Crystal	System	Functional	Remark	Result
substitutional S replacing the dangling-bond N of the Ga3 back-bonded site near a SiO₂–polar GaN interface	1.1 Å from the SiO₂/N-face GaN(0001̄) interface (interface 2), on the GaN side	HSE06	one site in one model; not checked against measurements	passivation reaction energy (negative if exothermic) exchanging atoms with orthorhombic S8 and N2 molecules (Fermi level at mid-gap of GaN) -0.96 eV
an N dangling bond (backed by two Si) with S in place of the N near the interface of Si2N2O on Si(001)	3.2 Å into the amorphous Si2N2O from interface 2	r2SCAN	one site in one model; not checked against measurements	passivation reaction energy (negative if exothermic) exchanging atoms with orthorhombic S8 and N2 molecules (Fermi level at mid-gap of Si) -0.77 eV